First-principles data

* Zn solute atom at the Σ9 (221) symmetric tilt grain boundary about the [1-10] axis in body-centred cubic Mo, one solute per 0.89 nm² of GB, occupying the Mo site that is most compressed: DFT (r2SCAN) (remark: this method missed its lab check) E_seg relative to a substitutional site in bulk Mo (negative if bound) -1.03 eV